Calculated properties

formula; space group; case; theory; remark; result
Cs2I6W; Fm-3m; -; DFT-r2SCAN; -; "electronic density of states near the Fermi level (within about 0.2 eV) 1.234 states/eV per atom; Voigt–Reuss–Hill shear modulus 5.72 GPa; isotropic Young's modulus in the Voigt–Reuss–Hill (VRH) scheme 14.64 GPa; c11 15.97 GPa; c12 8.66 GPa; c44 7.71 GPa"
N3Nb2Ta4; Cm; +2% biaxial strain in the (001) plane; DFT-r2SCAN; -; "electronic density of states near the Fermi level (within about 0.2 eV) 0.356 states/eV per atom; E_strain 15.30 meV atom⁻¹; ⟨σ∥⟩ (tension positive) 9.235 GPa"
Pt2Si; Pnma; -; r2SCAN+rVV10; -; electronic density of states near the Fermi level (within about 0.4 eV) 0.138 states/eV per atom
Bi2FeAlO6; R-3; +2% biaxial strain in the (0001) plane, other dimensions held; DFT-HSE06; -; calculated band-gap energy 2.73 eV
BiCuNi3Sn2; Cm; -; DFT-PBEsol; -; E_f -0.07 eV/atom
BeBr2; Ibam; -; GW (G0W0@PBE); -; calculated band-gap energy 7.66 eV
C2HfSi; R3m; -; DFT-PBE; -; calculated Eg (direct) 1.256 eV
ClIIn2; P4/mmm; -; DFT-PBE; -; frequency of the lowest Γ-point optical mode (negative values denote imaginary frequencies) -55.51 1/cm
Co2FePd; P21/m; -1.5% biaxial strain in the (001) plane; DFT-PBEsol; -; "lattice parameter a 5.081 Å; cell parameter along the b axis 2.555 Å; lattice parameter c 7.641 Å; density ρ 9.931 g/cm3; mean NN distance 2.465 Å; shortest Fe nearest-neighbour distance 2.459 Å"
As2EuNi2; I4/mmm; -; DFT-PBE; -; maximum site-projected spin moment 6.474 μB
Ba2O9SrTi3; Cmmm; at 5 GPa; rigid-ion Morse (force field); -; mean atomic volume 12.2 Å^3/atom
O2RbTl; R-3m; -; PET-MAD-S 1.6 (machine-learned potential); -; mean atomic volume 16.8 Å^3/atom
As2GaInN4; P3m1; -; PET-OMAD-S (machine-learned potential); -; frequency of the lowest Γ-point optical mode (negative values denote imaginary frequencies) 61.40 1/cm
Ga2InScSe6; P-3m1; -; DFT-PBEsol; doubtful; electronic density of states near the Fermi level (within about 0.2 eV) 0.288 states/eV per atom
Co2IrTa; P4/mmm; +1.12% shear strain between [110] and [001]; DFT-PBE; -; frequency of the lowest Γ-point optical mode (negative values denote imaginary frequencies) 122.7 1/cm
NiSi4Ti3; Pmc21; +1% biaxial strain in the (001) plane; PET-MAD-S 1.6 (machine-learned potential); -; "E_strain 1.928 meV atom⁻¹; ⟨σ∥⟩ (tension positive) 2.062 GPa"
rhombohedral NaNbO3; R3c; -; DFT-PBE; -; "Voigt–Reuss–Hill shear modulus 43.61 GPa; isotropic Young's modulus in the Voigt–Reuss–Hill (VRH) scheme 114.6 GPa; c11 191.5 GPa; c12 66.93 GPa; c13 57.10 GPa; c33 177.6 GPa"
Al2GaInN4; Cm; -; DFT-PBE; -; calculated band-gap energy 1.56 eV
ScAlSi2O7; C2; -; DFT-PBE; -; mean bond length between the Al site and its 6 nearest neighbours 1.949 Å
BiGeSbTe4; -; isolated sheet; HSE06@PBE; -; calculated band-gap energy 0.76 eV
TaNbP2; Cm; -; DFT-PBEsol; -; "lattice parameter a 11.78 Å; cell parameter along the b axis 3.311 Å; lattice parameter c 9.961 Å; density ρ 8.980 g/cm3; mean NN distance 2.515 Å; lattice parameter β (conventional cell) 106.4 deg"
OSn; -; isolated sheet, +2.4% biaxial strain in its plane; WC; -; CBM depth below vacuum 2.48 eV
GeO8Si2Ti; P3m1; at 20 GPa; GW (G0W0@PBE); -; calculated band-gap energy 6.96 eV
LiCrF3; P213; -; DFT-PBEsol; -; E_f -2.41 eV/atom
ferroelectric orthorhombic HfO2; -; -; DFT (LDA); doubtful: it includes the strain energy of another functional's geometry; relative energy vs. the P21/c polymorph 16.72 meV atom⁻¹
Li3Pb; Fm-3m; on the lattice of Li3Ge; WC; -; "electronic density of states near the Fermi level (within about 0.2 eV) 0.260 states/eV per atom; average electron speed at the Fermi level 9.518 10⁵ m/s"
GaO4YZn; R3m; -0.8% biaxial strain in the (10-10) plane; SevenNet-0 (machine-learned potential); -; mean atomic volume 12.7 Å^3/atom
O2PbSn; P4mm; +1.2% biaxial strain in the (001) plane; DFT (LDA); -; frequency of the lowest Γ-point optical mode (negative values denote imaginary frequencies) 100.9 1/cm
cubic Laves phase LaNi2; -; -; PET-OMAD-S (machine-learned potential); -; frequency of the lowest Γ-point optical mode (negative values denote imaginary frequencies) 97.42 1/cm
Ni2Si4TaTi; P2/m; -; MACE-MPA-0 (machine-learned potential); -; E_f -0.44 eV/atom
NiPd3; Pm-3m; -; DFT-PBEsol; -; "c11 278.8 GPa; c12 188.3 GPa; c44 108.8 GPa; polycrystalline Poisson's ratio ν (Hill average) 0.343; speed of sound (longitudinal, polycrystalline) 5.274 km s⁻¹; aggregate shear-wave velocity VS 2.578 km s⁻¹"
AlInO3; R-3c; on the lattice of YAlO3; DFT-PBEsol; -; electron effective mass 0.26 mₑ